DFT results

Within TASK on r2SCAN+rVV10 geometries, 2H-MoSe2 (P63/mmc) with O on 1% of the Se sites (3.2×10²⁰ cm⁻³) (bulk layered crystal, periodic array of neutral dopants, at the undoped r2SCAN+rVV10 lattice, no spin-orbit coupling) (remark: not checked against measurements) is found to have a ΔE<sub>VBM</sub> (doped minus undoped, host cores aligned) of 0.021 eV, a retained spectral weight at the valence band maximum (VBM) of 98 %, an oxygen character of the valence band edge of 0.7 %, an energy shift of the bottom of the conduction band on doping, with the cores of the host atoms lined up of 0.015 eV, a retained spectral weight at the conduction band minimum (CBM) of 95 % and an O contribution to the conduction band minimum of 0.1 %. Within HSE06 on r2SCAN geometries, germanium-doped cubic BN (space group F-43m), 3.12% N-site substitution, 2.7×10²¹ cm⁻³ (neutral impurities periodically arranged on sites of 3m symmetry, undoped crystal's r2SCAN cell dimensions, no spin-orbit interaction) (remark: not checked against measurements; another form is close in energy, and other methods may prefer it) is found to have a ΔE<sub>VBM</sub> (doped minus undoped, host cores aligned) of -0.414 eV, a retained spectral weight at the valence band maximum (VBM) of 72 %, a germanium character of the valence band edge of 3.2 %, a VB edge exchange splitting (minority spin minus majority spin) of 0.060 eV, an energy shift of the bottom of the conduction band on doping, with the cores of the host atoms lined up of 0.019 eV and a retained spectral weight at the conduction band minimum (CBM) of 95 %. Within r²SCAN, O-doped BP (F-43m, 3.12% of P sites substituted, 1.3×10²¹ cm⁻³) (neutral impurities periodically arranged on sites of 3m symmetry, undoped crystal's r2SCAN cell dimensions, no spin-orbit interaction) (remark: not checked against measurements) is found to have a ΔE<sub>VBM</sub> (doped minus undoped, host cores aligned) of -0.125 eV, a retained spectral weight at the valence band maximum (VBM) of 80 %, an oxygen character of the valence band edge of 1.9 %, a VB edge exchange splitting (minority spin minus majority spin) of 0.054 eV, an energy shift of the bottom of the conduction band on doping, with the cores of the host atoms lined up of 0.064 eV and a retained spectral weight at the conduction band minimum (CBM) of 85 %.